Within GW (G0W0 from r²SCAN), ScSbO4 [#65] is found to have a calculated band gap of 4.06 eV.